DFT results

## CuSnO(AsO4) [C2/c]
DFT-r2SCAN results
plasma frequency: 0.57 eV
rms Fermi velocity: 1.34 ×10⁵ m/s
resistivity times mean free path: 294 ×10⁻¹⁶ Ω m²
lowest plasma frequency: 0.50 eV
highest plasma frequency: 0.64 eV
resistivity times mean free path along best axis: 211 ×10⁻¹⁶ Ω m²

## Ti₁₀Ge₃Sb₃ [P6̄2m, No. 189]
DFT-r2SCAN results
plasma frequency: 2.11 eV
rms Fermi velocity: 2.09 ×10⁵ m/s
resistivity times mean free path: 25.4 ×10⁻¹⁶ Ω m²
lowest plasma frequency: 1.55 eV
highest plasma frequency: 2.93 eV
resistivity times mean free path along best axis: 14.3 ×10⁻¹⁶ Ω m²

## TaV₅Cr₆ [Cmmm, No. 65]
DFT-r2SCAN results
plasma frequency: 5.03 eV
rms Fermi velocity: 3.74 ×10⁵ m/s
resistivity times mean free path: 8.23 ×10⁻¹⁶ Ω m²
lowest plasma frequency: 4.73 eV
highest plasma frequency: 5.57 eV
resistivity times mean free path along best axis: 6.55 ×10⁻¹⁶ Ω m²

## CaAu₂InGa [P4/nmm, No. 129]
DFT-r2SCAN results
plasma frequency: 5.40 eV
rms Fermi velocity: 7.94 ×10⁵ m/s
resistivity times mean free path: 13.9 ×10⁻¹⁶ Ω m²
lowest plasma frequency: 2.80 eV
highest plasma frequency: 6.31 eV
resistivity times mean free path along best axis: 10.2 ×10⁻¹⁶ Ω m²

## BaPt3P [P4/nmm]
DFT-r2SCAN results
plasma frequency: 3.57 eV
rms Fermi velocity: 4.52 ×10⁵ m/s
resistivity times mean free path: 19.2 ×10⁻¹⁶ Ω m²
lowest plasma frequency: 3.49 eV
highest plasma frequency: 3.74 eV
resistivity times mean free path along best axis: 15.9 ×10⁻¹⁶ Ω m²

## HoZn₅ [P6₃/mmc, No. 194]
DFT-r2SCAN results
plasma frequency: 3.01 eV
rms Fermi velocity: 4.93 ×10⁵ m/s
resistivity times mean free path: 28.9 ×10⁻¹⁶ Ω m²
lowest plasma frequency: 3.00 eV
highest plasma frequency: 3.04 eV
resistivity times mean free path along best axis: 28.3 ×10⁻¹⁶ Ω m²

## Y3Mg3PdAg2 [P-62m]
DFT-r2SCAN results
plasma frequency: 3.70 eV
rms Fermi velocity: 3.56 ×10⁵ m/s
resistivity times mean free path: 14.9 ×10⁻¹⁶ Ω m²
lowest plasma frequency: 3.00 eV
highest plasma frequency: 4.79 eV
resistivity times mean free path along best axis: 8.59 ×10⁻¹⁶ Ω m²

## CoNiAl₂ [P4/mmm, No. 123]
DFT-r2SCAN results
plasma frequency: 6.19 eV
rms Fermi velocity: 8.28 ×10⁵ m/s
resistivity times mean free path: 10.8 ×10⁻¹⁶ Ω m²
lowest plasma frequency: 6.06 eV
highest plasma frequency: 6.42 eV
resistivity times mean free path along best axis: 9.99 ×10⁻¹⁶ Ω m²